Mg2Si2Zn (P2/c), (001) surface plane, 10.0 Å film / GGA-PBEsol / work function: 3.67 eV
As2MnNb (P-3m1), (10-10) surface plane, 12.4 Å film / GGA-PBE / work function: 4.79 eV